First-principles data

r2SCAN+rVV10 on rescaled PBEsol geometries gives cleavage through a sheet of Si on Co sites in the (0001) plane of Co (P63/mmc) (4.78 Si per nm² or 1 per 4 primitive cells of the plane, neutral cell, cut between atomic planes 1.98 Å apart) (remark: not checked against measurements) a change in the rigid work of separation per Si atom (from the pure crystal's) of -0.74 eV, a peak traction (in rigid separation, estimated at PBEsol's peak opening) of 33.3 GPa and a relative change in the peak traction (from the pure crystal's, estimated at PBEsol's peak opening) of -9.8 %.
PBEsol on rescaled r2SCAN geometries gives cleavage along a (111) plane doped with Si at Al sites in Al (Fm-3m, #225) (3.63 Si atoms/nm² (1 per 4 primitive surface cells), charge-neutral supercell, cleaved between atomic layers 2.30 Å apart) (remark: not checked against measurements) a change in the rigid work of separation per Si atom (from the pure crystal's) of -0.05 eV, a peak traction (in rigid separation, estimated at r2SCAN's peak opening) of 12.1 GPa and a relative change in the peak traction (from the pure crystal's, estimated at r2SCAN's peak opening) of -0.1 %.